Within vdW-DF3-opt2, Ta<sub>6</sub>TeS<sub>3</sub> [No. 38] (remark: doubtful) is found to have an energy relative to the composition-weighted average of Ta<sub>3</sub>Te<sub>2</sub> and Ta<sub>3</sub>S<sub>2</sub> in their I4/mmm forms of -1.352 meV/atom.